Relaxed structures from a DFT study of the aqueous cleavage of the Ta-O bond of TaO(OH)2-OTaO(OH)2 (a cluster model of Ta2O5) by water; 4 further explicit waters, hydrolysis

They can include metastable forms and fragments. Learned potentials proposed many of the starting structures.

The reactants' complex (14 H, 12 O and 2 Ta atoms, singlet), relaxed in B3LYP-D4 in a continuum of water:
28
pbc="F F F"
O -1.071 -3.295 -1.771
Ta -0.219 -1.925 -0.635
O 1.314 -1.816 -1.932
O -2.073 -1.138 -0.34
O 0.353 -0.118 -0.077
Ta 0.311 1.743 0.325
O 0.859 2.344 -1.389
O -0.454 3.427 0.949
O 2.052 1.948 1.154
O 0.242 -2.912 0.782
O -1.798 1.387 -0.216
O 1.749 0.569 -3.149
O -0.368 0.976 2.323
O 0.398 -1.422 3.058
H 1.421 -2.557 -2.547
H -2.834 -1.587 -0.734
H -1.352 3.673 1.21
H 2.228 1.69 2.071
H -1.486 -3.097 -2.623
H 2.703 0.654 -3.296
H -2.049 0.397 -0.271
H -2.517 1.871 0.218
H 1.215 1.708 -2.081
H 1.628 -0.319 -2.717
H -0.085 0.056 2.629
H -0.313 1.572 3.086
H 0.338 -2.01 2.259
H -0.194 -1.821 3.714

The products' complex (14 H, 12 O and 2 Ta atoms, singlet), relaxed in B3LYP-D4 in a continuum of water:
28
pbc="F F F"
O -3.412 1.851 1.628
Ta -1.799 0.807 1.873
O 0.039 -0.509 2.113
O -2.211 -0.496 0.539
O -0.687 1.73 0.422
Ta 0.725 -1.433 -1.735
O 0.239 -1.258 -3.637
O 1.764 -3.087 -1.88
O 0.125 0.685 -1.74
O -2.445 -0.202 3.426
O 1.533 -0.814 -0.002
O 2.756 -0.424 -2.588
O -0.784 -2.108 -1.073
O -0.825 1.995 3.11
H 0.628 -0.62 1.299
H 2.64 -3.09 -2.294
H -1.711 -1.106 -0.064
H -0.477 0.954 -2.451
H -3.68 2.554 2.24
H -1.981 -0.303 4.269
H 0.623 -0.258 2.845
H 2.238 -0.15 -0.008
H 2.687 0.526 -2.776
H 3.545 -0.52 -2.03
H -0.207 1.115 -0.861
H 0.762 -0.731 -4.257
H 0.031 2.421 2.966
H -0.115 2.471 0.667

The reactants' complex (14 H, 12 O and 2 Ta atoms, singlet), relaxed in B3LYP-D4 in a continuum of water:
28
pbc="F F F"
O 1.973 2.154 0.288
Ta 1.138 0.838 1.386
O 0.231 2.087 2.583
O -0.092 -0.713 2.539
O -0.369 0.589 0.157
Ta -1.589 -0.441 -0.907
O -1.832 -1.545 0.776
O 0.205 -1.826 -1.135
O -0.832 0.423 -2.543
O 2.538 0.562 2.748
O 1.914 -0.807 0.483
O -3.162 0.663 -0.733
O -2.465 -1.835 -1.942
O 1.212 2.213 -2.281
H -0.197 1.87 3.423
H 0.427 -1.436 2.924
H 0.569 -1.848 -2.034
H -0.958 0.042 -3.424
H 1.709 2.24 -0.673
H -0.78 -1.14 1.934
H 2.525 -1.408 0.931
H 0.956 -1.502 -0.528
H -2.171 -2.45 0.729
H -3.176 1.541 -0.325
H 3.171 -0.168 2.779
H -2.273 -2.751 -2.183
H 0.869 3.07 -2.577
H 0.457 1.578 -2.397
